Calculated properties

## intermediate complex in the ligand exchange Al(CH3)2Cl + AlH3 → AlH(CH3)2 + AlH2Cl in the gas phase, singlet, both breaking and forming bonds present
r2SCAN-D4//ωB97X-D3(BJ) results
remark: not checked against measurements
ΔH(298 K) relative to separated reactants: -140.2 kJ mol⁻¹

## InGaZnO4 in a low-density amorphous state at 5.53 g/cm³, Ga atom (neighbours O at 1.85, 1.86, 1.89 and 2.10 Å; nearest metal Ga at 2.86 Å; 1.85 Å from the defect) with the most spin in its sphere at an O vacancy (charge +1; the missing O was bonded to 1 In, 1 Ga and 2 Zn; nearest metals Ga at 1.8 Å, Zn at 2.0 Å, In at 2.3 Å, Zn at 2.6 Å and Ga at 3.5 Å)
DFT-r2SCAN results
remark: not checked against measurements; a learned potential made the glass; this method's Ga and In couplings were 30 to 70% too small in two measured radicals; the isotropic part lacks core polarization; this form is never the stable one in HSE06
A_iso(⁶⁹Ga): 814 MHz
⁶⁹Ga principal hyperfine coupling (smallest in magnitude): 784 MHz
principal ⁶⁹Ga HFCC (middle in magnitude): 786 MHz
⁶⁹Ga hyperfine tensor eigenvalue of greatest magnitude: 872 MHz